Computed values

formula	space group	system	theory	result
B$_{5}$PAsSb$_{3}$	R3m	(10$\bar{1}$0) biaxial strain, ε = -0.75%	PBEsol	strain-induced change in total energy 1.649 meV atom⁻¹; ⟨σ$_{∥}$⟩ (tension positive) -2.274 GPa
ordered Hf$_{0.5}$Zr$_{0.5}$Cu$_{2}$	F$\bar{4}$3m	-	vdW-DF	average DOS within approximately ±0.2 eV of the Fermi level 1.493 states/eV per atom